Simulation summary

Compound  Symmetry  Case  experiment  Functional  Computed maximum gap around the Fermi energy [eV]  Computed energy gap between occupied and unoccupied states [eV]
MgSiO3  Imm2, orthorhombic  F substitutional on O (FO) (site 1 of 4), site fraction 1/18  undoped MgSiO3 (enstatite, Pbca): band gap 8.8 eV (300 K, normal-incidence specular reflectance)  mBJ  6.163  0.000